Simulation summary

PET-MAD-S 1.6 (machine-learned potential) predicts that cubic Zr6PtIn in Pm-3 (remark: without LO-TO splitting) has a highest Γ-point phonon frequency of 206 cm⁻¹.
HSE06 hybrid DFT gives rhombohedral Sr2PdZn in R3m (remark: without LO-TO splitting) a highest Γ-point phonon frequency of 174 cm⁻¹.
r2SCAN meta-GGA predicts that rhombohedral Mo2Si3C5 in R3m (-1.5% uniaxial strain along [0001]) (remark: without LO-TO splitting) has a highest Γ-point phonon frequency of 822 cm⁻¹.
DFT (PBEsol) predicts that AuAlSe2 in R-3m (remark: without LO-TO splitting) has a highest Γ-point phonon frequency of 371 cm⁻¹.
DFT (PBEsol) gives kotulskite (PdTe) in P63/mmc (+0.5% biaxial strain in the (0001) plane) (remark: without LO-TO splitting) a highest Γ-point phonon frequency of 190 cm⁻¹.
DFT (PBEsol) predicts that orthorhombic Nb2TiC3 in Immm (remark: without LO-TO splitting) has a highest Γ-point phonon frequency of 650 cm⁻¹.
DFT (PBEsol) gives tetragonal Ni8Ga in I4/mmm (remark: without LO-TO splitting) a highest Γ-point phonon frequency of 276 cm⁻¹.
r2SCAN meta-GGA predicts that monoclinic Sc4SiO8 in C2/m (remark: without LO-TO splitting) has a highest Γ-point phonon frequency of 927 cm⁻¹.